With RPBE, we obtain for Cl substituting for Co at the coincidence interface of B20 CoSi(001) with bcc Ta(110) (one solute atom per 1.15 nm², matched at 6:15 surface cells, rotated by 1°, Ta strained by 2.7% and -3.2%) (remark: not checked against measurements; an idealized interface, with no sites tried inside the Ta; the interface was relaxed in a higher electronic state; the solute relaxes over 1 Å off that site) a segregation energy from a substitutional site in bulk CoSi (negative if bound) (most stable site) of -3.68 eV.
With DFT (r2SCAN), we obtain for Mn substituting for Co at the coincidence interface of B20 CoSi(001) with Ti-terminated TiN(111) (substituting on the most open Co site, one solute atom per 1.15 nm², matched at 6:15 surface cells, rotated by 0°, TiN strained by 1.5% and -2.4%) (remark: not checked against measurements; an idealized interface, with no sites tried inside the TiN; r2SCAN probably overstates its magnetism; the host has moments that may be an artifact; the interface was relaxed in a higher electronic state) a segregation energy from a substitutional site in bulk CoSi (negative if bound) of -0.77 eV.